C₁₂H₁₂BF₂N₃O (space group P1̄) by r2SCAN + SOC -> valence spin splitting 0.00 meV, valence spin splitting coefficient α 0.00 eV Å, conduction spin splitting 0.00 meV, conduction spin splitting coefficient α 0.00 eV Å
KVH₂Cl₈ (space group P1̄) by r2SCAN + SOC -> valence spin splitting 0.00 meV, valence spin splitting coefficient α 0.00 eV Å, conduction spin splitting 0.00 meV, conduction spin splitting coefficient α 0.00 eV Å
SrLaAuTe₃ (space group Cmcm) by r2SCAN + SOC -> valence spin splitting 0.00 meV, valence spin splitting coefficient α 0.00 eV Å, conduction spin splitting 0.00 meV, conduction spin splitting coefficient α 0.00 eV Å
Rb₂KInBr₄ (space group P2/m) by r2SCAN + SOC -> valence spin splitting 0.00 meV, valence spin splitting coefficient α 0.00 eV Å, conduction spin splitting 0.00 meV, conduction spin splitting coefficient α 0.00 eV Å